Simulation summary

crystal, space group, lab value, functional, result
orthorhombic AsOF, Pna21, -, r2SCAN+rVV10, dE_g/dP -17.6 meV/GPa; computed volumetric deformation potential of the energy gap 0.20 eV; computed slope of the minimum direct gap vs. ln(V/V_0) 0.08 eV; K 11.6 GPa
ZrCuSiAs-type LaMnAsO, P4/nmm, -, r2SCAN, dE_g/dP -12.0 meV/GPa; computed volumetric deformation potential of the energy gap 0.86 eV; computed slope of the minimum direct gap vs. ln(V/V_0) 0.86 eV; d ln M/d ln V 0.33; K 71.9 GPa
V3O5F, Pc, -, r2SCAN+U, dE_g/dP -10.1 meV/GPa; computed volumetric deformation potential of the energy gap 2.09 eV; computed slope of the minimum direct gap vs. ln(V/V_0) 2.26 eV; d ln M/d ln V 0.33; K 207 GPa
C12H10CoN6O6, P21/c, -, r2SCAN+rVV10, dE_g/dP -20.4 meV/GPa; computed volumetric deformation potential of the energy gap 0.23 eV; computed slope of the minimum direct gap vs. ln(V/V_0) 0.23 eV; d ln M/d ln V 0.03; K 11.1 GPa
monoclinic Sr3CoRhO6, C2/c, -, r2SCAN+U, dE_g/dP 3.8 meV/GPa; computed volumetric deformation potential of the energy gap -0.44 eV; computed slope of the minimum direct gap vs. ln(V/V_0) -0.44 eV; d ln M/d ln V -0.01; K 116 GPa
monoclinic Ca5SnTe6, C2/m, -, r2SCAN+rVV10, dE_g/dP -82.2 meV/GPa; computed volumetric deformation potential of the energy gap 3.48 eV; computed slope of the minimum direct gap vs. ln(V/V_0) 3.11 eV; K 42.3 GPa
AgNiAuF6, P-31c, -, r2SCAN+U, dE_g/dP -59.4 meV/GPa; computed volumetric deformation potential of the energy gap 2.69 eV; computed slope of the minimum direct gap vs. ln(V/V_0) 2.69 eV; d ln M/d ln V 0.34; K 45.3 GPa
monoclinic KVO2(SeO4)·3H2O, P21, -, r2SCAN, dE_g/dP 2.1 meV/GPa; computed volumetric deformation potential of the energy gap -0.06 eV; computed slope of the minimum direct gap vs. ln(V/V_0) -0.09 eV; K 27.7 GPa
triclinic Sb2S6O21, P-1, -, r2SCAN+rVV10, dE_g/dP 41.8 meV/GPa; computed volumetric deformation potential of the energy gap -1.05 eV; computed slope of the minimum direct gap vs. ln(V/V_0) -0.40 eV; K 25.1 GPa
monoclinic Ca6Ni5O15, P21, -, r2SCAN+U, dE_g/dP -2.8 meV/GPa; computed volumetric deformation potential of the energy gap 0.32 eV; computed slope of the minimum direct gap vs. ln(V/V_0) 0.35 eV; d ln M/d ln V 0.79; K 114 GPa
orthorhombic K2Na3InO4, Pnnm, -, r2SCAN, dE_g/dP 64.9 meV/GPa; computed volumetric deformation potential of the energy gap -3.12 eV; computed slope of the minimum direct gap vs. ln(V/V_0) -3.12 eV; K 48.0 GPa
Sn4OF6, P212121, -, r2SCAN, dE_g/dP -232 meV/GPa; computed volumetric deformation potential of the energy gap 3.03 eV; computed slope of the minimum direct gap vs. ln(V/V_0) 2.45 eV; K 13.1 GPa
orthorhombic C6H8NNaO5, Ima2, -, r2SCAN+rVV10, dE_g/dP -51.2 meV/GPa; computed volumetric deformation potential of the energy gap 0.99 eV; computed slope of the minimum direct gap vs. ln(V/V_0) 0.81 eV; K 19.3 GPa
monoclinic Tl2Cu(SO4)2·6H2O, P21/c, -, r2SCAN, dE_g/dP -73.8 meV/GPa; computed volumetric deformation potential of the energy gap 2.01 eV; computed slope of the minimum direct gap vs. ln(V/V_0) 1.96 eV; K 27.2 GPa
Re2O4Cl5, P1, -, r2SCAN+rVV10, dE_g/dP -36.2 meV/GPa; computed volumetric deformation potential of the energy gap 0.46 eV; computed slope of the minimum direct gap vs. ln(V/V_0) 0.69 eV; d ln M/d ln V 0.02; K 12.6 GPa
rhombohedral YIn2CrS6, R3, -, r2SCAN, dE_g/dP 21.2 meV/GPa; computed volumetric deformation potential of the energy gap -1.77 eV; computed slope of the minimum direct gap vs. ln(V/V_0) -1.33 eV; d ln M/d ln V 0.38; K 83.7 GPa
calcite calcium carbonate, R-3c, bulk modulus 73.2 GPa (calcite), r2SCAN, dE_g/dP 21.1 meV/GPa; computed volumetric deformation potential of the energy gap -1.67 eV; computed slope of the minimum direct gap vs. ln(V/V_0) -0.78 eV; K 79.4 GPa
orthorhombic KNa2BO3, Pmmn, -, r2SCAN, dE_g/dP 101 meV/GPa; computed volumetric deformation potential of the energy gap -5.42 eV; computed slope of the minimum direct gap vs. ln(V/V_0) -5.98 eV; K 53.8 GPa
MgTi2Si4O12, P1, -, r2SCAN+U, dE_g/dP -1.5 meV/GPa; computed volumetric deformation potential of the energy gap 0.18 eV; computed slope of the minimum direct gap vs. ln(V/V_0) 0.19 eV; d ln M/d ln V 0.24; K 126 GPa
C4H12AgNS5, Cc, -, r2SCAN+rVV10, dE_g/dP -56.8 meV/GPa; computed volumetric deformation potential of the energy gap 0.71 eV; computed slope of the minimum direct gap vs. ln(V/V_0) 0.73 eV; K 12.4 GPa
SiOF2, Pbcm, -, r2SCAN+rVV10, dE_g/dP 86.7 meV/GPa; computed volumetric deformation potential of the energy gap -1.22 eV; computed slope of the minimum direct gap vs. ln(V/V_0) -1.22 eV; K 14.1 GPa
Ra2Mg(BO3)2, R-3m, -, r2SCAN, dE_g/dP 112 meV/GPa; computed volumetric deformation potential of the energy gap -8.79 eV; computed slope of the minimum direct gap vs. ln(V/V_0) -8.79 eV; K 78.8 GPa
triclinic Bi6ScNb3O18, P1, -, r2SCAN, dE_g/dP -58.2 meV/GPa; computed volumetric deformation potential of the energy gap 3.96 eV; computed slope of the minimum direct gap vs. ln(V/V_0) 3.29 eV; K 68.1 GPa
Mg3Hf2ZrN6, C2/m, -, r2SCAN, dE_g/dP -9.5 meV/GPa; computed volumetric deformation potential of the energy gap 1.84 eV; computed slope of the minimum direct gap vs. ln(V/V_0) 1.66 eV; K 193 GPa
triclinic BaCa2Ge3O9, P-1, -, r2SCAN, dE_g/dP 37.7 meV/GPa; computed volumetric deformation potential of the energy gap -2.98 eV; computed slope of the minimum direct gap vs. ln(V/V_0) -2.75 eV; K 79.0 GPa
AgCuZnF6, P-31c, -, r2SCAN, dE_g/dP -31.4 meV/GPa; computed volumetric deformation potential of the energy gap 1.93 eV; computed slope of the minimum direct gap vs. ln(V/V_0) 1.93 eV; d ln M/d ln V 0.77; K 61.5 GPa
monoclinic Al(HPO4)(H2PO4)·H2O, P21/c, -, r2SCAN+rVV10, dE_g/dP 105 meV/GPa; computed volumetric deformation potential of the energy gap -5.24 eV; computed slope of the minimum direct gap vs. ln(V/V_0) -5.00 eV; K 50.1 GPa
rhombohedral Sc2Se3 (scandium sesquiselenide), R-3c, -, r2SCAN, dE_g/dP -18.1 meV/GPa; computed volumetric deformation potential of the energy gap 1.30 eV; computed slope of the minimum direct gap vs. ln(V/V_0) 1.41 eV; K 71.9 GPa
cubic KAg3Mg4F12, Im-3, -, r2SCAN, dE_g/dP 10.8 meV/GPa; computed volumetric deformation potential of the energy gap -0.98 eV; computed slope of the minimum direct gap vs. ln(V/V_0) -0.98 eV; K 90.7 GPa
tetragonal Ta2Rh2InSb, I-42d, -, r2SCAN, dE_g/dP 1.5 meV/GPa; computed volumetric deformation potential of the energy gap -0.27 eV; computed slope of the minimum direct gap vs. ln(V/V_0) -0.27 eV; K 178 GPa
monoclinic Ag2MgF8, P21/c, -, r2SCAN, dE_g/dP -54.2 meV/GPa; computed volumetric deformation potential of the energy gap 1.70 eV; computed slope of the minimum direct gap vs. ln(V/V_0) 1.65 eV; K 31.3 GPa
triclinic CuC10N2H6I4Cl2, P-1, -, r2SCAN+rVV10, dE_g/dP 2.8 meV/GPa; computed volumetric deformation potential of the energy gap -0.03 eV; computed slope of the minimum direct gap vs. ln(V/V_0) 1.78 eV; K 9.9 GPa